Relaxed structures from a DFT study of N on Si's site next to interstitial Ni in Si (Fd-3m)

They can include metastable forms and reference structures, such as a clean host or a free molecule. Learned potentials proposed many of the starting structures, and made any amorphous part.

A periodic cell (NNiSi215, charge -1), relaxed in HSE06:
217
Lattice="16.3327 0 0 0 0 16.3327 0 -16.3327 0" pbc="T T T"
Si 6.188 -15.687 0.649
Si 8.881 -12.994 0.649
Si 11.585 -15.663 0.673
Si 0.699 -15.643 0.683
Si 3.451 -12.923 0.671
Si 14.292 -12.934 0.689
Si 6.117 -10.256 0.671
Si 0.711 -10.222 0.703
Si 11.55 -10.225 0.692
Si 3.416 -7.516 0.703
Si 8.838 -7.504 0.683
Si 14.298 -7.5 0.69
Si 0.694 -4.771 0.69
Si 6.128 -4.765 0.689
Si 11.577 -4.782 0.676
Si 8.857 -2.058 0.673
Si 3.419 -2.022 0.692
Si 14.309 -2.05 0.676
Si 10.209 -14.352 2.048
Si 15.662 -14.29 2.047
Si 5.021 -14.136 1.966
Si 7.331 -11.827 1.966
Si 12.918 -6.156 2.046
Si 7.485 -6.135 2.047
Si 10.223 -3.418 2.033
Si 15.683 -3.391 2.046
Si 7.547 -0.682 2.048
Si 12.945 -0.696 2.033
Si 2.089 -11.588 2.062
Si 12.917 -11.582 2.052
Si 4.783 -8.895 2.062
Si 10.115 -8.933 2.054
Si 15.667 -8.861 2.051
Si 2.055 -6.14 2.051
Si 4.777 -3.39 2.052
Si 2.127 -0.588 2.054
N 6.255 -13.061 2.68
Si 14.292 -15.654 3.4
Si 8.833 -15.639 3.439
Si 3.556 -15.505 3.388
Si 0.697 -12.931 3.41
Si 11.541 -12.946 3.397
Si 8.699 -10.362 3.388
Si 14.287 -10.214 3.403
Si 0.719 -7.524 3.417
Si 6.125 -7.502 3.41
Si 11.521 -7.534 3.393
Si 3.409 -4.76 3.403
Si 8.848 -4.765 3.4
Si 14.319 -4.792 3.398
Si 11.608 -2.081 3.394
Si 0.728 -1.994 3.393
Si 6.14 -2.014 3.397
Si 3.497 -10.303 3.461
Si 6.411 -13.215 4.43
Si 10.231 -0.704 4.696
Si 2.081 -14.263 4.774
Si 12.917 -14.295 4.755
Si 10.188 -11.567 4.761
Si 15.653 -11.571 4.764
Si 2.093 -8.898 4.778
Si 7.457 -8.887 4.774
Si 12.925 -8.845 4.759
Si 15.677 -6.15 4.763
Si 4.765 -6.126 4.764
Si 10.2 -6.137 4.76
Si 2.039 -3.398 4.759
Si 7.489 -3.39 4.755
Si 12.96 -3.433 4.756
Si 4.762 -0.66 4.761
Si 15.664 -0.673 4.76
Si 4.787 -11.593 5.026
Ni 7.792 -14.597 5.11
Si 6.034 -15.518 6.05
Si 8.713 -12.839 6.049
Si 11.534 -15.656 6.095
Si 0.7 -15.642 6.113
Si 14.283 -12.933 6.115
Si 0.666 -10.201 6.134
Si 11.557 -10.2 6.105
Si 3.395 -7.471 6.134
Si 8.836 -7.506 6.113
Si 14.28 -7.476 6.119
Si 0.671 -4.753 6.119
Si 6.128 -4.756 6.115
Si 11.563 -4.763 6.115
Si 3.395 -2.03 6.105
Si 8.85 -2.007 6.095
Si 14.29 -2.035 6.115
Si 3.321 -12.915 6.26
Si 6.109 -10.126 6.26
Si 10.12 -14.269 7.395
Si 7.463 -0.593 7.396
Si 4.707 -14.301 7.544
Si 15.654 -14.287 7.475
Si 12.911 -11.57 7.466
Si 7.496 -11.512 7.544
Si 10.206 -8.845 7.486
Si 15.634 -8.836 7.484
Si 2.03 -6.107 7.484
Si 7.481 -6.127 7.475
Si 12.922 -6.116 7.484
Si 4.764 -3.384 7.467
Si 10.193 -3.387 7.464
Si 15.643 -3.395 7.484
Si 2.039 -0.679 7.486
Si 12.914 -0.666 7.464
Si 1.973 -11.535 7.559
Si 4.73 -8.778 7.559
Si 14.288 -15.652 8.829
Si 8.833 -15.639 8.811
Si 6.115 -12.92 8.848
Si 11.524 -12.939 8.793
Si 14.272 -10.21 8.838
Si 0.671 -7.477 8.846
Si 11.565 -7.481 8.845
Si 8.847 -4.761 8.829
Si 14.286 -4.759 8.846
Si 3.404 -4.745 8.837
Si 0.676 -2.038 8.844
Si 6.134 -1.998 8.794
Si 11.566 -2.039 8.829
Si 3.369 -15.663 8.889
Si 0.639 -12.93 8.885
Si 3.382 -10.187 8.884
Si 8.858 -10.175 8.889
Si 6.125 -7.445 8.885
Si 2.017 -14.291 10.232
Si 7.483 -14.288 10.195
Si 12.911 -14.285 10.171
Si 4.758 -11.564 10.217
Si 10.216 -11.571 10.206
Si 15.616 -11.563 10.224
Si 2.022 -8.827 10.231
Si 7.486 -8.822 10.232
Si 12.924 -8.846 10.207
Si 4.757 -6.089 10.225
Si 10.202 -6.119 10.204
Si 15.647 -6.12 10.211
Si 2.04 -3.397 10.207
Si 7.48 -3.385 10.172
Si 12.924 -3.397 10.202
Si 4.765 -0.689 10.206
Si 10.199 -0.672 10.177
Si 15.646 -0.675 10.204
Si 11.573 -15.656 11.542
Si 8.851 -2.046 11.542
Si 0.668 -15.656 11.584
Si 6.128 -15.655 11.559
Si 3.395 -12.928 11.573
Si 8.85 -12.934 11.559
Si 14.266 -12.936 11.57
Si 0.657 -10.203 11.576
Si 6.123 -10.201 11.573
Si 11.576 -10.215 11.574
Si 3.397 -7.463 11.576
Si 8.851 -7.473 11.583
Si 14.288 -7.487 11.571
Si 0.682 -4.761 11.571
Si 11.569 -4.764 11.564
Si 6.131 -4.739 11.57
Si 3.41 -2.049 11.574
Si 14.291 -2.041 11.564
Si 4.767 -14.295 12.921
Si 10.221 -14.297 12.909
Si 15.646 -14.29 12.935
Si 2.028 -11.565 12.924
Si 7.489 -11.572 12.921
Si 12.93 -11.573 12.945
Si 10.211 -8.852 12.931
Si 4.76 -8.833 12.924
Si 15.641 -8.844 12.948
Si 2.039 -6.114 12.948
Si 7.484 -6.119 12.935
Si 12.928 -6.127 12.931
Si 4.767 -3.403 12.945
Si 10.206 -3.405 12.922
Si 15.654 -3.4 12.931
Si 2.046 -0.684 12.931
Si 7.492 -0.694 12.909
Si 12.932 -0.679 12.922
Si 3.414 -15.657 14.288
Si 8.873 -15.679 14.253
Si 14.298 -15.657 14.292
Si 0.688 -12.932 14.3
Si 6.134 -12.94 14.278
Si 11.573 -12.945 14.29
Si 3.389 -10.194 14.266
Si 8.852 -10.22 14.288
Si 14.293 -10.217 14.314
Si 0.679 -7.485 14.304
Si 6.126 -7.494 14.3
Si 11.574 -7.497 14.294
Si 3.411 -4.766 14.314
Si 8.852 -4.771 14.291
Si 14.295 -4.768 14.29
Si 0.691 -2.047 14.294
Si 6.139 -2.046 14.29
Si 11.575 -2.048 14.283
Si 7.518 -14.324 15.602
Si 4.751 -11.557 15.603
Si 10.21 -11.586 15.647
Si 4.78 -0.683 15.647
Si 10.22 -0.693 15.647
Si 2.067 -14.292 15.658
Si 12.942 -14.302 15.651
Si 15.667 -11.575 15.673
Si 2.045 -8.851 15.659
Si 7.487 -8.873 15.658
Si 12.923 -8.858 15.671
Si 4.769 -6.14 15.673
Si 10.209 -6.142 15.654
Si 15.652 -6.125 15.663
Si 2.052 -3.396 15.671
Si 7.496 -3.415 15.651
Si 12.936 -3.409 15.65
Si 15.669 -0.682 15.654
